- amorphous InGaZnO4, Zn atom (bonded to 5 O; 3.88 Å from the defect) at an O vacancy holding one H (charge -1; as H on metal; the missing O was bonded to 1 In, 1 Ga and 2 Zn; nearest metals Ga at 1.7 Å, Zn at 2.0 Å, Zn at 2.4 Å, In at 3.1 Å and Ga at 3.2 Å): HSE06 on r²SCAN geometries (remark: such values missed their lab check; a learned potential made the glass; it may ionize in a larger cell; metals trap two of the electrons, and in HSE06 such forms are almost never as stable as charge +1) ⁶⁷Zn NQCC (C_Q) 8.5 MHz
- a-InGaZnO (In:Ga:Zn = 1:3:2), Zn atom (bonded to 4 O; 3.35 Å from the defect) at an O vacancy (charge +2; the missing O was bonded to 3 Ga; nearest metals Ga at 1.7 Å, Ga at 1.9 Å, Zn at 3.1 Å, Zn at 3.3 Å and Ga at 3.4 Å): HSE06 on r²SCAN geometries (remark: such values missed their lab check; a learned potential made the glass; includes a lasting rearrangement of the glass) ⁶⁷Zn NQCC (C_Q) 21.5 MHz
- amorphous oxide of In and Zn in the atomic ratio 1:3, Zn atom (with a share of the trapped electrons; neighbours O at 1.95, 2.04 and 2.11 Å; nearest metal Zn at 2.48 Å; 1.89 Å from the defect) at an O vacancy holding one H (charge -1; as H on metal; the missing O was bonded to 1 In and 3 Zn; nearest metals Zn at 1.9 Å, Zn at 2.0 Å, Zn at 2.1 Å, In at 2.1 Å and Zn at 3.0 Å): r²SCAN (remark: such values missed their lab check; a learned potential made the glass; it may ionize in a larger cell; metals trap two of the electrons, and in HSE06 such forms are almost never as stable as charge +1) ⁶⁷Zn NQCC (C_Q) 14.5 MHz, quadrupole asymmetry parameter η 0.68